Computed values

formula, symmetry, method, result
lithium strontium gallium nitride (LiSrGaN₂), "C2/m, No. 12", r2SCAN+SOC, VB spin splitting 0.00 meV; spin-splitting coefficient αVB 0.00 eV Å; conduction band spin-splitting energy 0.00 meV; conduction-band spin-splitting coefficient α 0.00 eV Å
Ca3BN2I3, R32, r2SCAN+SOC, VB spin splitting 31 meV; conduction band spin-splitting energy 0.00 meV
copper niobium vanadium selenide (Cu₁₅Nb₂V₃Se₂₀), "P4̄2m, No. 111", r2SCAN+SOC, VB spin splitting 0.00 meV; conduction band spin-splitting energy 0.00 meV
barium indium thorium telluride (BaIn₂ThTe₄), "P2/m, No. 10", r2SCAN+SOC, VB spin splitting 0.00 meV; spin-splitting coefficient αVB 0.00 eV Å; conduction band spin-splitting energy 0.00 meV; conduction-band spin-splitting coefficient α 0.00 eV Å
rubidium yttrium hafnium selenide (Rb₂Y₂HfSe₆), "C2/m, No. 12", r2SCAN+SOC, VB spin splitting 0.00 meV; spin-splitting coefficient αVB 0.00 eV Å; conduction band spin-splitting energy 0.00 meV; conduction-band spin-splitting coefficient α 0.00 eV Å
FrNaF2, P4/nmm, r2SCAN+SOC, VB spin splitting 0.00 meV; spin-splitting coefficient αVB 0.00 eV Å; conduction band spin-splitting energy 0.00 meV; conduction-band spin-splitting coefficient α 0.00 eV Å
PaCl₅ (protactinium(V) chloride), "C2/c, No. 15", r2SCAN+SOC, VB spin splitting 0.00 meV; spin-splitting coefficient αVB 0.00 eV Å; conduction band spin-splitting energy 0.00 meV; conduction-band spin-splitting coefficient α 0.00 eV Å
Ag2HgSeBr2, Cmc21, r2SCAN+SOC, VB spin splitting 52 meV; conduction band spin-splitting energy 0.00 meV
SrHgSiS₄, "Ama2, No. 40", r2SCAN+SOC, VB spin splitting 0.00 meV; spin-splitting coefficient αVB 0.07 eV Å; conduction band spin-splitting energy 0.00 meV; conduction-band spin-splitting coefficient α 0.08 eV Å
Rb₂Nb₂P₂S₁₁, "P2₁/m, No. 11", r2SCAN+SOC, VB spin splitting 0.00 meV; spin-splitting coefficient αVB 0.00 eV Å; conduction band spin-splitting energy 0.00 meV; conduction-band spin-splitting coefficient α 0.00 eV Å
AgS₂IO₈, "C2/m, No. 12", r2SCAN+SOC, VB spin splitting 0.00 meV; spin-splitting coefficient αVB 0.00 eV Å; conduction band spin-splitting energy 0.00 meV; conduction-band spin-splitting coefficient α 0.00 eV Å
PaOSI, "R3m, No. 160", r2SCAN+SOC, VB spin splitting 0.00 meV; conduction band spin-splitting energy 180 meV
AgScP₂O₇, "C2, No. 5", r2SCAN+SOC, VB spin splitting 0.00 meV; conduction band spin-splitting energy 0.00 meV
N₂H₉InP₂O₈, "Fdd2, No. 43", r2SCAN+SOC, VB spin splitting 0.00 meV; conduction band spin-splitting energy 0.00 meV
barium magnesium zinc oxide (BaMgZnO₃), "Cmcm, No. 63", r2SCAN+SOC, VB spin splitting 0.00 meV; spin-splitting coefficient αVB 0.00 eV Å; conduction band spin-splitting energy 0.00 meV; conduction-band spin-splitting coefficient α 0.00 eV Å
potassium sodium beryllium fluoride (KNaBeF₄), "P2₁/m, No. 11", r2SCAN+SOC, VB spin splitting 0.00 meV; spin-splitting coefficient αVB 0.00 eV Å; conduction band spin-splitting energy 0.00 meV; conduction-band spin-splitting coefficient α 0.00 eV Å
K₂CdGeSe₄, "I4̄, No. 82", r2SCAN+SOC, VB spin splitting 21 meV; spin-splitting coefficient αVB 0.26 eV Å; conduction band spin-splitting energy 0.00 meV
C26H16N4O4, P-1, r2SCAN+SOC, VB spin splitting 0.00 meV; spin-splitting coefficient αVB 0.00 eV Å; conduction band spin-splitting energy 0.00 meV; conduction-band spin-splitting coefficient α 0.00 eV Å
Sr₄P₂BrCl, "P2/m, No. 10", r2SCAN+SOC, VB spin splitting 0.00 meV; spin-splitting coefficient αVB 0.00 eV Å; conduction band spin-splitting energy 0.00 meV; conduction-band spin-splitting coefficient α 0.00 eV Å
SrYBr5, P21/m, r2SCAN+SOC, VB spin splitting 0.00 meV; spin-splitting coefficient αVB 0.00 eV Å; conduction band spin-splitting energy 0.00 meV; conduction-band spin-splitting coefficient α 0.00 eV Å
RbY(TeO₃)₂, "Pnma, No. 62", r2SCAN+SOC, VB spin splitting 0.00 meV; spin-splitting coefficient αVB 0.00 eV Å; conduction band spin-splitting energy 0.00 meV; conduction-band spin-splitting coefficient α 0.00 eV Å
cesium sodium bismuth bromide (Cs₂NaBiBr₆), "P2₁/c, No. 14", r2SCAN+SOC, VB spin splitting 0.00 meV; spin-splitting coefficient αVB 0.00 eV Å; conduction band spin-splitting energy 0.00 meV; conduction-band spin-splitting coefficient α 0.00 eV Å
AgPb(BF₄)F₂, "P1, No. 1", r2SCAN+SOC, VB spin splitting 18 meV; conduction band spin-splitting energy 330 meV
silver bismuth oxide (Ag₄Bi₂O₅), "Pnna, No. 52", r2SCAN+SOC, VB spin splitting 0.00 meV; spin-splitting coefficient αVB 0.00 eV Å; conduction band spin-splitting energy 0.00 meV; conduction-band spin-splitting coefficient α 0.00 eV Å